Computed values

CCSD(T) with measured sublimation enthalpies run on reaction Cu(hfac)(vtms)(g) + 1/2 HCOOH(g) → Cu(s) + Hhfac(g) + vtms(g) + 1/2 CO2(g), Hhfac: hexafluoroacetylacetone (enol), hfac: hexafluoroacetylacetonate, vtms: vinyltrimethylsilane, SiC5H12 finished: enthalpy of reaction at 298 K = 0.36 eV
ωB97M-V with measured sublimation enthalpies run on reaction 1/2 [CoCl2]2(g) + SiH4(g) → Co(s) + SiCl2(g) + 2 H2(g) (remark: this method missed its lab check) finished: enthalpy of reaction at 298 K = -0.42 eV
ωB97M-V with measured sublimation enthalpies and rev-vdW-DF2's formation energy of the solid run on the reaction Sc(Me-amd)Cp2(g) + 4 SiH2I2(g) → ScSi(s) + 3 SiI2(g) + 6 C2H2(g) + 2 HCN(g) + 13/2 H2(g) + 2 I(g), Me-amd: N,N'-dimethylacetamidinate (remark: this method missed its lab check) finished: enthalpy of reaction at 298 K = 24.80 eV
CCSD(T) with measured sublimation enthalpies run on the reaction Pt(acac)2(g) + Si2H6(g) → Pt(s) + 2 SiH3OC(CH3)(CHC(CH3)(O))(g), acac: acetylacetonate finished: enthalpy of reaction at 298 K = -2.40 eV
CCSD(T) with measured sublimation enthalpies run on reaction MoO2(acac)2(g) + 6 SiH4(g) → Mo(s) + 2 CH2CCHCCH(g) + 6 SiO(g) + 15 H2(g), acac: acetylacetonate finished: enthalpy of reaction at 298 K = 14.10 eV
ωB97M-V with measured sublimation enthalpies run on reaction Rh(hfac)(CO)2(g) + 5/2 H2(g) → Rh(s) + 2 CF3CHO(g) + 2 CO(g) + CH4(g), hfac: hexafluoroacetylacetonate (remark: this method missed its lab check) finished: enthalpy of reaction at 298 K = -0.15 eV
ωB97M(2) with measured sublimation enthalpies run on reaction Ru(tmm)(CO)3(g) + 11 H2O(g) → Ru(s) + 7 CO2(g) + 14 H2(g), tmm: trimethylenemethane (remark: the same calculation in ωB97M-V missed its lab check) finished: enthalpy of reaction at 298 K = 3.36 eV
ωB97M(2) with measured sublimation enthalpies run on reaction Ir(hfac)(CO)2(g) + CH3CH2I(g) + 3/2 H2(g) → Ir(s) + 2 CF3CHO(g) + C2H2(g) + 2 CO(g) + CH4(g) + HI(g), hfac: hexafluoroacetylacetonate (remark: the same calculation in ωB97M-V missed its lab check) finished: enthalpy of reaction at 298 K = 3.80 eV